DFT-r2SCAN predicts that CoMn2Zn (P4mm, #99) has a distance between the nearest cobalt and zinc atoms of 2.50 angstrom, a distance between the nearest manganese and cobalt atoms of 2.51 angstrom and a shortest Mn–Mn bond length of 2.61 angstrom.
DFT-r2SCAN predicts that CaCu8Sb4 (I4/m) has a lightness in the CIE L*a*b* color space of 77, a CIE a* of 0.00, a CIELAB yellow-blue coordinate b* of 0.00 and a C* of 0.00.
DFT-r2SCAN predicts that Au2La3 (C2/m, #12) has an E_form of -0.66 eV per atom.
DFT-r2SCAN gives the Mössbauer signal from 121Sb nuclei in CeNa2S4Sb (P2/m, #10) an isomer shift at Sb nuclei (InSb standard) of -8.98 mm/s, a signed quadrupole coupling constant (QCC) of Sb of 0.56 mm/s, a zz component of the Sb electric-field-gradient tensor in its principal axis system of -1.28 ×10²¹ V/m² and an EFG asymmetry parameter η at the Sb site of 0.86.
DFT-r2SCAN predicts that InPt6Sn (P4/mmm, #123) has an elastic modulus c11 of 303 GPa, an elastic modulus c12 of 182 GPa, an elastic modulus c13 of 180 GPa, an elastic modulus c33 of 303 GPa, an elastic modulus c44 of 82.6 GPa and an elastic modulus c66 of 83.3 GPa.
DFT-r2SCAN gives O6PbRe2 (R-3m, #166) a volume of 13.0 A^3/atom.
DFT-r2SCAN predicts that Pd4ScY3 (Pmmm, #47) has a real part of the dielectric constant at a wavelength of 633 nm of -6.3 and an optical dielectric constant (imaginary part, 633 nm) of 7.9.
DFT-r2SCAN gives ScAuGe (Pnma) a lightness in the CIE L*a*b* color space of 79, a CIE a* of 1, a CIELAB yellow-blue coordinate b* of 2 and a C* of 2.
DFT-r2SCAN gives Sc3Mn3Ge2Si (P-62m) a zz component of the Sc electric-field-gradient tensor in its principal axis system of 0.69 ×10²¹ V/m², an EFG asymmetry parameter η at the Sc site of 0.12, a magnitude of the Sc quadrupole coupling constant of 3.66 MHz, a highest pure quadrupole resonance frequency of scandium of 0.783 MHz, a zz component of the Mn electric-field-gradient tensor in its principal axis system of 3.04 ×10²¹ V/m² and an EFG asymmetry parameter η at the Mn site of 0.38.
DFT-r2SCAN predicts that Cu3ZnZr (P21/m, #11) has an absorption cross section per unit volume of a small sphere in water from 400 to 700 nm of 19 μm²/μm³ and an absorption cross section per unit volume of a small sphere in water from 700 to 1350 nm of 4.4 μm²/μm³.
r²SCAN+U gives F4NaV (P21/c, #14) a bulk modulus B of 48 GPa.
r²SCAN+U gives F3FeNa (Cmcm, #63) a conduction-band density-of-states effective mass of 0.58 m₀, an electron effective density of states (Nc) at 300 K of 1.1e+19 per cm³, a separation between the lowest conduction band and the next one of the same spin of 0.35 eV, an effective mass of a hole (m*h) of 24 m₀, a valence band DOS mass of 25 m₀ and a 300 K effective density of valence-band states NV of 3e+21 per cm³.